Computed values

orthorhombic SrSnO3 (strontium stannate) (Cmcm), at 7.5 GPa by MACE-MPA-0 (machine-learned potential) => enthalpy with the Pm-3m phase taken as zero -45.88 meV/atom